Computed values

When a C atom (bonded to 3 F and C; C-F 1.33 to 1.34 Å, C-C 1.55 Å) of intact adsorbed hexafluoroacetylacetone (enol) on bare amorphous InGaZnO4 (coverage 0.86 per nm²) is calculated with r2SCAN+rVV10 (remark: one small patch, and a learned potential made the glass; at best metastable, as a reacted form is lower; a bond of the surface opens), the vertical distance above the highest heavy atom of the adsorbate-free surface is 1.8 Å.